DFT results

Task: estimate the r2SCAN meta-GGA result for orthorhombic yttrium nickelate (100).
Answer: specific surface energy 1.5 J/m^2

Task: estimate the r2SCAN meta-GGA result for the (21-30) surface of wurtzite MgSe in P63mc.
Answer: specific surface energy 0.5 J/m^2